DFT results

r2SCAN+rVV10//rev-vdW-DF2 gives the H-transfer step from adsorbed CH<sub>3</sub>CH<sub>2</sub>C(O)CHCHC to the Rh(211) surface, CH<sub>3</sub>CH<sub>2</sub>C(O)CHCHC* → CH<sub>3</sub>CHC(O)CHCHC* + H* (remark: the same calculation in rev-vdW-DF2 missed its lab check; the slab's lower magnetic state isn't used) an activation barrier from the adsorbed reactant of 0.42 eV.
optB88-vdW//rev-vdW-DF2 gives the reaction SiI2CH3* → SiICH3* + I* on Cu(111) (remark: the same calculation in rev-vdW-DF2 missed its lab check; the saddle is mainly another motion than the bond's breaking; further bonds break past the saddle; the top lies below the separated reactants or products) an activation barrier from the adsorbed reactant of 0.31 eV.
optB88-vdW//rev-vdW-DF2 predicts that the reaction CH2CCCHCHC* → CHCCCHCHC* + H* on Ni/Si-terminated NiSi(111) (remark: the same calculation in rev-vdW-DF2 missed its lab check) has an activation barrier from the adsorbed reactant of 1.50 eV.
rev-vdW-DF2 gives the reaction Mo(NH2)Cl2* → Mo(HCl)(NH)Cl* on Mo/N-terminated β-Mo2N(001) (remark: this method missed its lab check; only an estimate, as no saddle converged) an activation barrier from the adsorbed reactant of 2.25 eV.
rev-vdW-DF2 predicts that H abstraction from adsorbed BHOC(CH<sub>3</sub>)(CHC(CH<sub>3</sub>)(O)), giving BOC(CH<sub>3</sub>)(CHC(CH<sub>3</sub>)(O))* + H*, on Ru(0001) (remark: this method missed its lab check) has an activation barrier from the adsorbed reactant of 0.33 eV.
r2SCAN+rVV10//rev-vdW-DF2 predicts that the reaction CH2CHCH* → CHCHCH* + H* on Ni-terminated δ-Ni2Si(100) (axes b < a < c) (remark: the same calculation in rev-vdW-DF2 missed its lab check) has an activation barrier from the adsorbed reactant of 0.56 eV.
rev-vdW-DF2 predicts that the reaction BHBr2* → BHBr* + Br* on Mo(321) (remark: this method missed its lab check) has an activation barrier from the adsorbed reactant of 0.01 eV and an energy of the transition state relative to the gas-phase reactant of -2.85 eV.
optB88-vdW//rev-vdW-DF2 gives the reaction HCHO* → CH2* + O* on Al/Rh-terminated RhAl(110) (remark: the same calculation in rev-vdW-DF2 missed its lab check) an activation barrier from the adsorbed reactant of 0.45 eV and an energy of the transition state relative to the gas-phase reactant of -0.78 eV.
optB88-vdW//rev-vdW-DF2 gives the reaction cyclo[CH(SiCl2)CHCHCHCH]* → cyclo[CH(SiCl)CHCHCHCH]* + Cl* on Si-terminated hexagonal MoSi2(10-11) (remark: the same calculation in rev-vdW-DF2 missed its lab check) an activation barrier from the adsorbed reactant of 0.15 eV.
RPBE//rev-vdW-DF2 gives the reaction Ir(cyclo[CCH2CH2CHCHCH2CH2CH])* → Ir* + cyclo[CCH2CH2CHCHCH2CH2CH]* on Ir(111) precovered with 3.9 C per nm² (surface cell area 1.03 nm²) (remark: the layer rearranges into a higher form than its reference, and a lower one may exist; the search may have missed a lower arrangement of the layer; a lower path may have been missed; DFT didn't follow the whole path) an activation barrier from the adsorbed reactant of 2.95 eV and a reverse activation barrier from the separately adsorbed products of 0.78 eV.
RPBE//rev-vdW-DF2 gives the reaction Sc(CH<sub>3</sub>C(O)CHC(CH<sub>2</sub>)O)* → Sc* + CH<sub>3</sub>C(O)CHC(CH<sub>2</sub>)O* on Al/Sc-terminated Al<sub>3</sub>Sc(111) (remark: the saddle has no imaginary mode on a rigid slab; DFT didn't follow the whole path) an activation barrier from the adsorbed reactant of 2.19 eV.
rev-vdW-DF2 predicts that the reaction SiCl2OH* → SiCl2* + OH* on Ru/Si-terminated CsCl-type RuSi(110) (remark: this method missed its lab check) has an activation barrier from the adsorbed reactant of 1.02 eV.